First-principles data

Crystal & Space group & Method & Remark & Result & observed \\
\hline
C40 VSi$_{2}$ & P6$_{2}$22, hexagonal & r2SCAN & the magnetic order is undecided & net spin moment 0.06 μB per atom & - \\
γ-TiAl & P4/mmm & r2SCAN & - & r2SCAN electron-phonon resistivity at 300 K in the lowest-resistivity direction 14.38 micro-ohm cm; ρ$_{max}$/ρ$_{min}$ over crystal directions in r2SCAN 1.82; electrical resistivity due to phonon scattering at 77 K, calculated with Ziman's formula and the r2SCAN functional 1.94 micro-ohm cm; phonon-limited temperature coefficient of resistivity α (r2SCAN, 300 K) 0.386 % per K; Drude relaxation time at 300 K (r2SCAN) 11.5 fs; plasma energy ħω_p (r2SCAN) 5.02 eV & - \\
β-As$_{2}$Te$_{3}$ & - & r²SCAN, of the electrons alone, at long wavelengths & - & birefringence 2.111; RI 7.017 & As2Te3 (phase not stated): refractive index 3.8 (film, wavelength 1-8 um) \\
BaAuGa & P$\bar{6}$m2, hexagonal & r2SCAN & - & net spin moment 0.00 μB per atom & - \\